Calculated properties

formula  space group  functional  remark  ΔH_mix relative to VMnAl2 (F-43m) and NbMnAl2 (F-43m) [meV per atom]
Nb2VMn3Al6  Imm2, #44  LAK  doubtful: it includes the strain energy of another functional's geometry  1.941